DFT results

InGaZnO4 (amorphous, low density, 5.24 g/cm³), O atom (bonded to 2 Ga and 1 Zn; 3.56 Å from the defect) at an O vacancy (charge +2; the missing O was bonded to 2 In, 1 Ga and 1 Zn; nearest metals Zn at 1.9 Å, Ga at 2.0 Å, In at 2.3 Å, In at 3.1 Å and In at 3.6 Å) / r²SCAN (remark: not checked against measurements; a learned potential made the glass; includes a lasting rearrangement of the glass; without the cell's charged background, about 0.2 eV higher per unit of positive charge; with the core hole its sign may differ) / initial-state O 1s core-level binding energy shift relative to the O average in the defect-free film 0.15 eV / initial-state ΔBE(O 1s) vs. the same atom without the defect -0.03 eV
C1 (CaF2-type) CoSi2 with Ni substituted on Si sites at the Σ11 (113)[1-10] symmetric tilt grain boundary, replacing the least crowded silicon atom, one solute atom for every 0.94 nm² / r²SCAN (remark: not checked against measurements) / ΔE_seg from a substitutional site in bulk CoSi2 (negative = attractive) -0.52 eV